Computed values

Formula & Symmetry & System & Method & Remark & Result \\
\hline
InGa3Al2P6 & Pm & +1.5% uniaxial strain along [010], other dimensions held & PBE & - & ΔE vs. the undeformed cell 2.059 meV atom⁻¹; uniaxial normal stress (compression negative) 2.069 GPa \\
Si5Ge3Sn2 & R3m & +0.75% biaxial strain in the (0001) plane & GFN1-xTB (tight binding) & - & ΔE vs. the undeformed cell 0.961 meV atom⁻¹; mean in-plane normal stress in the tension-positive convention 0.901 GPa \\
Zr$_2$TiSiO$_8$ & I-4m2 & -2% (001) biaxial strain & MACE-MPA-0 (machine-learned potential) & - & ΔE vs. the undeformed cell 10.11 meV atom⁻¹; mean in-plane normal stress in the tension-positive convention -6.966 GPa \\
TiNiSi$_2$ & P4/mmm & +1.5% biaxial strain parallel to (010), zero out-of-plane strain & SevenNet-l3i5 (machine-learned potential) & - & ΔE vs. the undeformed cell 4.975 meV atom⁻¹; mean in-plane normal stress in the tension-positive convention 3.973 GPa \\
TaMoS$_2$Se$_2$ & P-6m2 & -1.5% (0001) biaxial strain & PBE+D3(BJ) & - & ΔE vs. the undeformed cell 7.139 meV atom⁻¹; mean in-plane normal stress in the tension-positive convention -3.782 GPa \\
BaGe & Cmcm & +1% uniaxial strain along [100] & PET-MAD-S 1.6 (machine-learned potential) & - & ΔE vs. the undeformed cell 0.717 meV atom⁻¹; uniaxial normal stress (compression negative) 0.710 GPa \\
Ba$_2$ZrTiO$_6$ & Fm-3m & -0.8% (110) biaxial strain & SevenNet-l3i5+D3(BJ) (machine-learned potential) & - & ΔE vs. the undeformed cell 1.807 meV atom⁻¹; mean in-plane normal stress in the tension-positive convention -2.628 GPa \\
MgBeO$_2$ & P3m1 & +0.5% [1-100] uniaxial strain & LDA & - & ΔE vs. the undeformed cell 0.111 meV atom⁻¹; uniaxial normal stress (compression negative) 0.777 GPa \\
β-HGaO2 & Pmn21 & +2% biaxial strain in the (001) plane & PBEsol & - & ΔE vs. the undeformed cell 6.339 meV atom⁻¹; mean in-plane normal stress in the tension-positive convention 6.177 GPa \\
Al5PAs2Sb2 & Cm & +2.4% uniaxial strain along [001] & PBE & - & ΔE vs. the undeformed cell 4.942 meV atom⁻¹; uniaxial normal stress (compression negative) 2.604 GPa \\
HfZr$_2$TiO$_8$ & C222 & -1.6% [001] uniaxial strain & PET-OMat-S (machine-learned potential) & - & ΔE vs. the undeformed cell 1.324 meV atom⁻¹; uniaxial normal stress (compression negative) -1.928 GPa \\
MgZnSSe & P3m1 & +1.6% [0001] uniaxial strain, lateral dimensions fixed & PET-OMAD-S (machine-learned potential) & - & ΔE vs. the undeformed cell 1.794 meV atom⁻¹; uniaxial normal stress (compression negative) 1.614 GPa \\
CuGaPCl & R3m & +3% uniaxial strain along [0001] & PET-MAD-S 1.6 (machine-learned potential) & - & ΔE vs. the undeformed cell 5.621 meV atom⁻¹; uniaxial normal stress (compression negative) 3.019 GPa \\
Au$_2$In$_6$Sn & P-3m1 & +2.4% biaxial strain parallel to (0001), zero out-of-plane strain & SevenNet-0 (machine-learned potential) & - & ΔE vs. the undeformed cell 7.321 meV atom⁻¹; mean in-plane normal stress in the tension-positive convention 1.705 GPa \\
Al$_2$NP & R3m & +1.2% (0001) biaxial strain & TPSS & - & ΔE vs. the undeformed cell 3.132 meV atom⁻¹; mean in-plane normal stress in the tension-positive convention 2.763 GPa \\
InGaO$_3$ & R-3 & +3.6% biaxial strain parallel to (0001), zero out-of-plane strain & PBE & doubtful & ΔE vs. the undeformed cell 36.43 meV atom⁻¹ \\
Pt4Pd & C2/m & +0.5% biaxial strain in the (001) plane & MACE-MPA-0 (machine-learned potential) & - & ΔE vs. the undeformed cell 0.506 meV atom⁻¹; mean in-plane normal stress in the tension-positive convention 1.038 GPa \\
PbSnSeTe & P4/mmm & +3% [100] uniaxial strain & PET-MAD-S 1.6 (machine-learned potential) & - & ΔE vs. the undeformed cell 3.341 meV atom⁻¹; uniaxial normal stress (compression negative) 1.163 GPa \\
CdZn3Te4 & P3m1 & +2.4% biaxial strain in the (0001) plane, other dimensions held & CHGNet 0.3.0 (machine-learned potential) & - & ΔE vs. the undeformed cell 7.672 meV atom⁻¹; mean in-plane normal stress in the tension-positive convention 1.648 GPa \\
Sn$_3$Si & P-4m2 & -4.5% biaxial strain parallel to (100), zero out-of-plane strain & GFN1-xTB (tight binding) & - & ΔE vs. the undeformed cell 55.94 meV atom⁻¹; mean in-plane normal stress in the tension-positive convention -7.055 GPa \\
In$_3$Al$_3$AsSb$_5$ & Pmm2 & +2% (001) biaxial strain & PBEsol & - & ΔE vs. the undeformed cell 5.217 meV atom⁻¹; mean in-plane normal stress in the tension-positive convention 1.335 GPa \\
HfNbN$_2$ & P4/mmm & +2% [100] uniaxial strain, lateral dimensions fixed & PBEsol & doubtful & ΔE vs. the undeformed cell 6.062 meV atom⁻¹ \\
Cd$_5$Hg$_2$SeTe$_6$ & Imm2 & +3% biaxial strain parallel to (001), zero out-of-plane strain & PBE & - & ΔE vs. the undeformed cell 14.07 meV atom⁻¹; mean in-plane normal stress in the tension-positive convention 1.993 GPa \\
BiPO$_4$ & Cmcm & +1.5% (010) biaxial strain & PET-OMat-S (machine-learned potential) & - & ΔE vs. the undeformed cell 3.604 meV atom⁻¹; mean in-plane normal stress in the tension-positive convention 2.660 GPa \\
WMoS$_4$ & R3m & +1.5% (0001) biaxial strain & PET-OMat-S+D3(BJ) (machine-learned potential) & - & ΔE vs. the undeformed cell 6.228 meV atom⁻¹; mean in-plane normal stress in the tension-positive convention 3.779 GPa \\
Ga$_3$AlN$_4$ & Cm & +1% (001) biaxial strain & PET-OMat-S+D3(BJ) (machine-learned potential) & - & ΔE vs. the undeformed cell 2.349 meV atom⁻¹; mean in-plane normal stress in the tension-positive convention 3.272 GPa \\
Pb$_3$ZrNb$_2$O$_9$ & P4/mmm & +2% (001) biaxial strain & r2SCAN & doubtful & ΔE vs. the undeformed cell 11.69 meV atom⁻¹ \\
CsCaI2Br & Pmmm & +2% biaxial strain in the (001) plane, other dimensions held & RPBE & - & ΔE vs. the undeformed cell 3.470 meV atom⁻¹; mean in-plane normal stress in the tension-positive convention 0.569 GPa \\
Ag2Tl2AsCl & Pmn21 & -1% uniaxial strain along [001] & PET-MAD-S 1.6 (machine-learned potential) & - & ΔE vs. the undeformed cell 0.184 meV atom⁻¹; uniaxial normal stress (compression negative) -0.218 GPa \\
SiC & P3m1 & +2.4% biaxial strain in the (10-10) plane, other dimensions held & PBEsol & - & ΔE vs. the undeformed cell 20.10 meV atom⁻¹; mean in-plane normal stress in the tension-positive convention 12.64 GPa \\
Ti$_2$NbVO$_8$ & Pmmm & -1.5% biaxial strain parallel to (001), zero out-of-plane strain & PET-OMat-S (machine-learned potential) & - & ΔE vs. the undeformed cell 9.310 meV atom⁻¹; mean in-plane normal stress in the tension-positive convention -9.218 GPa \\
Ga$_3$Al$_2$Sb$_5$ & R3m & -1.5% [11-20] uniaxial strain & PBE & - & ΔE vs. the undeformed cell 1.700 meV atom⁻¹; uniaxial normal stress (compression negative) -1.178 GPa \\